Simulation summary

compound & system & method & remark & Arrhenius activation energy of molecular desorption (250 °C) [eV] & log10 of the prefactor of molecular desorption in s⁻¹ (250 °C) & log10 of the rate constant of molecular desorption in s⁻¹ (150 °C) & log10 of the rate constant of molecular desorption in s⁻¹ (250 °C) & log10 of the rate constant of molecular desorption in s⁻¹ (350 °C) \\
\hline
a-SiO$_{2}$ with a surface OH coverage of 4.1 per nm² & triisobutylaluminium adsorbed on a full inhibitor layer of (dimethylamino)trimethylsilane (bound by SiMe3(NMe2) + H* → SiC3H9* + C2H7N; 2.8 per nm²), less one molecule per cell,, A = 1.45 nm² per cell & transition-state theory on r²SCAN+rVV10 & not checked against measurements; one patch of a glass that a learned potential made; the slab has a lower form; with estimated vibrations & 1.03 & 20.9 & 8.6 & 11.0 & 12.6 \\